trigonal cadmium mercury zinc selenide Cd4HgZn3Se8 (space group No. 156), neutral Hg on the Zn site (Hg_{Zn}) (site 2 of 3), 48-atom cell by r²SCAN → average nearest-neighbor outward relaxation at the defect site 0.174 Å, displacement d_max of the most displaced host atom 0.180 Å
orthorhombic Mg-In-Ga compound Mg3In2Ga (space group No. 65) by GGA-PBEsol → volume 21.2 A^3/atom
HfVS2Se2, sheet by rVV10 → work function φ 5.74 eV
lanthanum oxybromide, film, in (101) orientation,, about 14 Å thick, with Sb for the outermost La by HSE → theoretical band gap 3.77 eV
V3W6Cr2, (110) film, about 8 Å thick (on the ordered crystal's own axes), with Mn for the outermost Cr by GGA-PBEsol → D(E) averaged from about 0.2 eV below to about 0.2 eV above EF 0.878 states/eV per atom, spin polarization near EF 5.11 %, largest local magnetic moment (spin contribution) 2.662 μ_B
orthorhombic iron nickel telluride Fe2NiTe2 (space group No. 72) by r2SCAN+rVV10 → E_f -0.06 eV atom⁻¹
rhombohedral bismuth telluride Bi3Te4 (space group No. 166) by LDA (remark: doubtful) → D(E) averaged from about 0.2 eV below to about 0.2 eV above EF 0.464 states/eV per atom
VMo2TaS8 (space group Pmm2), Cr substituting for Mo (site 2 of 2), 1 in 4 by LDA (remark: doubtful: it includes the strain energy of another functional's geometry) → substitution energy 0.95 eV
Sr2NiCu (space group P63/mmc), (10-10) surface, 10.8 Å film by r²SCAN → D(E) averaged from about 0.2 eV below to about 0.2 eV above EF 0.582 states/eV per atom
rhombohedral Al3In2P4Sb (space group No. 160), (11-20) surface, 4.1 Å film by HSE → surface energy per unit area 0.55 J/m²
Pt4PdAu (space group P4/mmm), (101) surface, 10.8 Å film by r²SCAN → surface energy per unit area 1.66 J/m²
FeCo3Pt (space group P21/m), (010) surface, 3.6 Å film by GGA-PBEsol → surface energy per unit area 2.62 J/m²
triclinic SnZrS2Se2 (space group No. 2), Ga replacing Sn (Ga_{Sn}), 1 in 4 by HSE06+D3(BJ) (remark: doubtful: it includes the strain energy of another functional's geometry) → substitution energy 0.67 eV
MnSb2 (space group Pa-3), (001) surface, 9.7 Å film by GGA-PBEsol → net magnetic moment μ 0.80 μB/atom
SrInP (space group P4/nmm), (100) surface, 10.7 Å film by HSE12 → D(E) averaged from about 0.2 eV below to about 0.2 eV above EF 0.179 states/eV per atom
orthorhombic Ru-Cu-Al compound RuCu3Al8 (space group No. 21), neutral Ru on the Cu site (Ru_{Cu}) (site 1 of 3), 36-atom cell by GGA-PBEsol → D(E) averaged from about 0.4 eV below to about 0.4 eV above EF 0.405 states/eV per atom
SnPt4S7Se3 (space group P3m1), Al substituting for Pt (site 3 of 4), 1 in 12 by PET-OMAD-S+D3(BJ) (machine-learned potential) (remark: doubtful: it relaxed to a cell whose proportions differ from the given one's by over 8%) → substitution energy -1.13 eV
trigonal Ga9NAs8 (space group No. 157), neutral As interstitial (As_{i}), 36-atom cell by optPBE-vdW (remark: doubtful: the moment doesn't fit the electron count, so bands are partly filled on this k-mesh) → net spin magnetization integrated over the cell 0.876 μ_B, largest local magnetic moment (spin contribution) 0.257 μ_B
Nb-W compound Nb4W3, film, in (0001) orientation,, about 13 Å thick ({111} on the underlying cubic axes), with Mo for the outermost W by HSE → work function φ 4.07 eV
trigonal tin sesquiselenide (space group No. 164), 2D sheet, 2 layers by HSE06+D3(BJ) → theoretical band gap 0.00 eV
orthorhombic strontium palladium phosphide Sr3PdP4 (space group No. 71) by LDA → D(E) averaged from about 0.4 eV below to about 0.4 eV above EF 0.323 states/eV per atom
tetragonal Nb-Mo-Ru compound Nb3MoRu2 (space group No. 123), (110) surface, 9.0 Å film by GGA-PBEsol → surface energy per unit area 2.55 J/m²
cubic Hf-Ti-Ni compound HfTiNi4 (space group No. 216), Co replacing Ni (Co_{Ni}), 1 in 16 by GGA-PBEsol → D(E) averaged from about 0.4 eV below to about 0.4 eV above EF 1.099 states/eV per atom
TaAlCo3Cu (space group R3m) by PET-OMat-S (machine-learned potential) → volume 12.5 A^3/atom